amorphous In-Ga oxide (In:Ga = 1:5), Ga atom (bonded to 4 O; to 5 O without the defect; 2.42 Å from the defect) at an O vacancy (charge +2; the missing O was bonded to 4 Ga; nearest metals Ga at 2.1 Å, Ga at 2.3 Å, Ga at 2.4 Å, Ga at 2.7 Å and Ga at 3.1 Å) | LAK on r2SCAN geometries (remark: such values missed their lab check; a learned potential made the glass; includes a lasting rearrangement of the glass) | quadrupole coupling C_Q of ⁷¹Ga: -9.6 MHz
amorphous Ga-Zn oxide (Ga:Zn = 2:1), Ga atom (bonded to 4 O; 3.70 Å from the defect) at an O vacancy holding one H (charge -1; as H on metal; the missing O was bonded to 3 Ga; nearest metals Ga at 1.6 Å, Ga at 1.7 Å, Ga at 2.2 Å, Zn at 3.3 Å and Ga at 3.5 Å) | LAK on r2SCAN geometries (remark: such values missed their lab check; a learned potential made the glass; metals trap two of the electrons) | quadrupole coupling C_Q of ⁷¹Ga: 19.8 MHz